Computed values

## Zn3S2Se (space group R3m)
PBEsol results
minimum optical phonon frequency ω_min at the Γ point (imaginary modes negative): 54.13 cm-1
direction-averaged optical dielectric constant: 6.460
direction-averaged n(0): 2.542
refractive index difference ne − no: 0.009

## FeB-type MnB (space group Pnma)
r2SCAN results
minimum optical phonon frequency ω_min at the Γ point (imaginary modes negative): 252.2 cm-1

## L12 PtPd3 (space group Pm-3m), -2% (001) biaxial strain
PBEsol results
minimum optical phonon frequency ω_min at the Γ point (imaginary modes negative): 134.2 cm-1

## Mg6Hf2ZrIn3 (space group C2/m), at 6 GPa
MACE-MPA-0 (machine-learned potential) results
minimum optical phonon frequency ω_min at the Γ point (imaginary modes negative): 74.63 cm-1

## Sr2CdIn3 (space group Cm)
PBEsol results
minimum optical phonon frequency ω_min at the Γ point (imaginary modes negative): 62.06 cm-1
λep: 0.319
300 K electron mean free path: 7.856 nm

## Lu4Au3Li (space group P4/mmm)
r2SCAN results
minimum optical phonon frequency ω_min at the Γ point (imaginary modes negative): 36.89 cm-1

## Ti5Mo (space group Cmmm), on the lattice of V5Mo
r2SCAN results
minimum optical phonon frequency ω_min at the Γ point (imaginary modes negative): 87.33 cm-1

## In2Ga2S5Se (space group C2), [100] axis strained uniaxially by -4.5%
HSE06 results
minimum optical phonon frequency ω_min at the Γ point (imaginary modes negative): 51.57 cm-1